Computed values

* Sn2NF (Pmn21, orthorhombic), -3% uniaxial strain along [100], other dimensions held: rev-vdW-DF2 mean nearest-neighbour distance 2.240 angstrom, shortest F nearest-neighbour distance 2.316 angstrom, longest center-to-vertex distance in the F coordination polyhedron 2.316 angstrom